Calculated properties

amorphous InGaZnO4, O atom (neighbours Ga at 1.91 Å (which has 4 O), In at 2.21 Å (4 O), In at 2.33 Å (6 O), In at 2.42 Å (6 O); 1.95 Å from the defect) at an O vacancy (charge +2; the missing O was bonded to 3 In and 1 Zn; nearest metals In at 2.2 Å, Zn at 2.3 Å, In at 2.4 Å, In at 2.6 Å and Ga at 3.1 Å), 1 eV smearing, energy calibration from the experimental ZnO peak position by r²SCAN with half a core hole (remark: such values missed their lab check; a learned potential made the glass) → onset energy of the oxygen K-edge NEXAFS spectrum at the 0.25 Mb level 531.76 eV, E_centroid (O K-edge XAS, 528–548 eV) 538.17 eV, oxygen K-edge absorption peak energy (1st of 3 peaks) 533.8 eV, absorption peak position E_peak at the O K edge (peak 2 of 3) 535.7 eV, hν at O K-edge XAS peak 3 of 3 546.3 eV